ZnGa₂GeN₄ (I-42m, #121), temperature: 300, grain: 1
functional: DFT-r2SCAN
highest principal lattice thermal conductivity (LTC) at 300 K from an r2SCAN phonon BTE calculation: 91.94 W/(m·K)
isotope-pure κph at T = 300 K, averaged over directions (BTE, r2SCAN): 98.07 W/(m·K)
four-phonon scattering rate of heat-carrying phonons normalized to their total rate at 300 K (Boltzmann equation, r2SCAN functional): 3.5 %
Λ50 at 300 K (phonon BTE, r2SCAN): 352.9 nm
κL along a at 300 K (BTE, r2SCAN): 86.92 W/(m·K)
lattice thermal cond. κ_latt ∥ b (T = 300 K, r2SCAN, Boltzmann eq.): 86.92 W/(m·K)